Computed values

Crystal & Space group & System & Functional & Remark & Result \\
\hline
C2 Ge1 Pb3 & P3m1 & (11-20) facet, 8.0-Å-thick slab & DFT (PBE) & - & mean distance to the nearest neighbour 2.323 Å; distance between the film's outermost nuclei 6.692 Å; shortest distance between two atoms 2.229 Å \\
alpha-Sr2VO4 & I4/mmm & (001) surface, 12.8 Å film & DFT (PBE) & - & mean distance to the nearest neighbour 2.129 Å; distance between the film's outermost nuclei 10.38 Å; shortest distance between two atoms 1.915 Å \\
Pb4 S2 Sn1 Te3 & R-3m & (11-20) facet, 8.8-Å-thick slab & r2SCAN meta-GGA & - & mean distance to the nearest neighbour 2.870 Å; distance between the film's outermost nuclei 7.283 Å; shortest distance between two atoms 2.611 Å \\
CdI2-type cobalt dioxide & - & freestanding sheet, 2-layer & r2SCAN+D3(BJ) & - & mean distance to the nearest neighbour 1.857 Å; height between the outermost atoms 6.210 Å; mean spacing of the layers 4.340 Å \\
HfTaSe4 & P2/m & sheet, 1 layer & PBE+D3(BJ) & - & mean distance to the nearest neighbour 2.619 Å; height between the outermost atoms 3.282 Å; lattice constant a 3.576 Å; lattice constant b 6.221 Å \\
bcc iron & - & (0 0 1) facet, 9.8-Å-thick slab & DFT (PBEsol) & - & mean distance to the nearest neighbour 2.402 Å; distance between the film's outermost nuclei 8.347 Å; shortest distance between two atoms 2.397 Å \\
Co1 Fe4 & C2/m & (0 0 1) facet, 10.3-Å-thick slab & DFT (PBEsol) & doubtful & mean distance to the nearest neighbour 2.350 Å; distance between the film's outermost nuclei 9.026 Å; shortest distance between two atoms 2.327 Å \\
Ge1 O3 Ti1 & R-3 & freestanding sheet, 1L nanosheet & rev-vdW-DF2 & - & mean distance to the nearest neighbour 1.928 Å; height between the outermost atoms 4.111 Å; lattice constant a 5.007 Å \\
NaAlSi & - & (100) film, about 8 Å thick, with Sn for the outermost Al & DFT-LDA & - & mean distance to the nearest neighbour 2.688 Å; height between the outermost atoms 6.687 Å; distance from a replaced site to the nearest atom of the rest of the film 2.632 Å \\
silver bismuth sulfide & R-3m & (11-20) facet, 4.0-Å-thick slab & DFT (PBEsol) & - & mean distance to the nearest neighbour 2.415 Å; distance between the film's outermost nuclei 2.043 Å; shortest distance between two atoms 2.376 Å \\
nickel monosilicide & Pmmn & (1 0 0) facet, 5.9-Å-thick slab & DFT (PBEsol) & - & mean distance to the nearest neighbour 2.296 Å; distance between the film's outermost nuclei 4.379 Å; shortest distance between two atoms 2.253 Å \\
CdZnSb4 & F222 & (110) surface, 4.6 Å film & DFT (PBE) & - & mean distance to the nearest neighbour 2.775 Å; distance between the film's outermost nuclei 3.270 Å; shortest distance between two atoms 2.708 Å \\